monoclinic ZnHgP2O7 (C2) was studied in r2SCAN shifted to the HSE06 gap, where its onset of direct absorption at 1 per μm equals 4.94 eV, its theoretical onset above band gap equals 1.04 eV, its onset of direct absorption at 10 per μm equals 5.49 eV, its direct absorption at 589 nm equals 0.00 per μm and its efficiency of an ideal solar cell 0.5 μm thick by direct absorption equals 0.0 %.

TiPt4In (Cmcm) was studied in r2SCAN, where its volume equals 16.9 Å³ per atom.

cubic In2CoY6 (Fm-3m) was studied in r2SCAN, where its electrons per atom (filled shells, Y 4d) equals 2.0, its band centre from the Fermi level (filled shells, Y 4d) equals -1.40 eV, its electrons per atom (filled shells, Co 3d) equals 8.0, its band centre from the Fermi level (filled shells, Co 3d) equals -2.17 eV, its electrons per atom (filled shells, In 5s) equals 1.2 and its band centre from the Fermi level (filled shells, In 5s) equals -5.30 eV.

Within r2SCAN, Nb5VSn2 (P-4m2) is found to have a resistivity times mean free path along worst axis of 24.0 ×10⁻¹⁶ Ω m².

Within r2SCAN, rhombohedral AlRh4Mg3Y16 (R3m) is found to have an electrons outside the atoms per formula unit of 0.38.

rhombohedral Pr(HCO2)3 (R3m) was studied in r2SCAN (remark: 4f levels left out), where its energy above hull equals 120 meV/atom and its density equals 3.40 g/cm³.

Ba2NpO4 (I4/mmm) was studied in r2SCAN shifted to the HSE06 gap, where its refractive index at long wavelengths equals 1.99, its electronic permittivity equals 3.96, its refractive index at 589 nm equals 2.05, its birefringence at long wavelengths equals 0.040, its birefringence at 589 nm equals 0.031 and its onset of direct absorption at 1 per μm equals 3.15 eV.

Within r2SCAN, trigonal MoW6V2 (P-3m1) is found to have an interband ε2 (3 eV) of 21 and an interband ε2 (5 eV) of 24.

rhombohedral BaPdP2O8 (R-3) was studied in r2SCAN, where its electron effective mass equals 7.70 electron masses.

Within r2SCAN, orthorhombic RuY3 (Pnma) is found to have a mean Bader basin volume (Y) of 22.5 Å³ and a mean Bader basin volume (Ru) of 40.0 Å³.

monoclinic SnAg2KF8 (P2/m) was studied in r2SCAN, where its distance to the next valence band of its spin equals 0.20 eV.

Within r2SCAN, rhombohedral Sn4Au5Sb (R-3m) is found to have a reflectance (450 nm) of 83 %, a reflectance (550 nm) of 82 %, a reflectance (633 nm) of 82 % and a reflectance (650 nm) of 82 %.

tetragonal ZnNiMg2Ba (P4/mmm) was studied in r2SCAN, where its magnetic moment equals 0.06 μB per atom.

Within r2SCAN+U, Tl2GaPuBr6 (P21/c) is found to have a volume of 35.4 Å³ per atom.

Within r2SCAN+U, Na3UO4 (I4/mmm) is found to have an electron density of states mass of 12 m_e, an effective density of conduction states at 300 K of 1.1e+21 per cm³, a distance to the next conduction band of its spin of 0.00 eV, a hole density of states mass of 45 m_e, an effective density of valence states at 300 K of 7.6e+21 per cm³ and a distance to the next valence band of its spin of 0.99 eV.

Within r2SCAN, cubic Hf6ScN8 (Fm-3m) is found to have a permittivity at 633 nm (ε1) of -0.47 and a permittivity at 633 nm (ε2) of 2.9.

orthorhombic PtRu5V6 (Cmmm) was studied in r2SCAN, where its volume equals 13.7 Å³ per atom.

orthorhombic Ca3SrGeSi3 (Pmm2) was studied in r2SCAN, where its interband ε2 (0.5 eV) equals 8.4, its interband ε2 (0.75 eV) equals 8.0, its interband ε2 (1 eV) equals 10, its interband ε2 (1.25 eV) equals 7.0, its interband ε2 (1.5 eV) equals 5.4 and its interband ε2 (2 eV) equals 8.1.

hexagonal MoW3Se4S4 (P-6m2) was studied in r2SCAN+rVV10, where its mean Bader charge (W) equals 1.26 e, its mean Bader charge (Mo) equals 1.33 e, its mean Bader charge (Se) equals -0.57 e and its mean Bader charge (S) equals -0.71 e.

tetragonal PtRh6V (P4/mmm) was studied in r2SCAN, where its absorption of a small sphere in water (400 to 700 nm) equals 6.4 μm²/μm³ and its absorption of a small sphere in water (700 to 1350 nm) equals 1.8 μm²/μm³.

tetragonal AgCe2LiO2Te2 (P-4m2) was studied in r2SCAN shifted to the HSE06 gap, where its refractive index at long wavelengths equals 2.40, its electronic permittivity equals 5.76, its refractive index at 589 nm equals 2.52, its birefringence at long wavelengths equals 0.001, its birefringence at 589 nm equals 0.000 and its onset of direct absorption at 1 per μm equals 2.70 eV.

Within r2SCAN+rVV10, monoclinic HgMgSe2 (Cm) is found to have a distance to the next valence band of 0.02 eV.

Within r2SCAN, tetragonal Pt5YGe (P4/mmm) is found to have an interband ε2 (3 eV) of 18 and an interband ε2 (5 eV) of 9.8.

LuIrZn4 (F-43m) was studied in r2SCAN, where its field gradient Vzz (Lu) equals 0.00 ×10²¹ V/m², its field gradient Vzz (Ir) equals 0.00 ×10²¹ V/m², its field gradient Vzz (Zn) equals -1.59 ×10²¹ V/m², its field gradient's asymmetry (Zn) equals 0.00, its quadrupole coupling size (Zn) equals 4.68 MHz and its highest NQR line (Zn) equals 1.41 MHz.

Within r2SCAN+SOC, orthorhombic AtCl3 (Cmc21) is found to have a valence spin splitting of 110 meV, a valence spin splitting coefficient α of 0.50 eV Å and a conduction spin splitting of 510 meV.

Within HSE06, monoclinic VSrK2B5O12 (P21) is found to have a theoretical band gap of 5.69 eV.

cisplatin (PtN2H6Cl2) was studied in r2SCAN+rVV10, where its elastic constant (C24) equals -1.0 GPa, its elastic constant (C25) equals -0.2 GPa, its elastic constant (C26) equals 3.2 GPa, its elastic constant (C34) equals 4.5 GPa, its elastic constant (C35) equals 1.2 GPa and its elastic constant (C36) equals 0.4 GPa.

Within r2SCAN+U, orthorhombic NiMg14CuO16 (Pmmm) is found to have an electrons per atom (filled shells, Cu 3d) of 9.2, a band centre from the valence band top (filled shells, Cu 3d) of -3.88 eV, an electrons per atom (filled shells, Ni 3d) of 8.2, a band centre from the valence band top (filled shells, Ni 3d) of -3.07 eV, an electrons per atom (filled shells, O 2p) of 5.5 and a band centre from the valence band top (filled shells, O 2p) of -2.97 eV.

cubic Co3Si (Fm-3m) was studied in r2SCAN, where its log moment slope with log volume equals 0.91 and its hydrostatic bulk modulus equals 225 GPa.

Within r2SCAN+rVV10, C10H13NO (P1) is found to have a distance to the next valence band of 0.07 eV.

Within r2SCAN, tetragonal Pa2SrCs2O7 (I4/mmm) is found to have an electron effective mass of 26.00 electron masses.

triclinic PdCoSr2O6 (P-1) was studied in HSE06, where its theoretical band gap equals 0.79 eV.